First-principles data

[HSE06] (010) Co4PdNi surface (Amm2), 5.1 Å thick film (remark: doubtful: the run may have ended in a false, metastable or unconverged electronic or spin state): magnetic moment per atom = 1.6 μ_B/atom
[LDA] (010) HfMoSb4 surface (Cm), 7.2 Å thick film: calculated VBM–CBM gap = 0.0 eV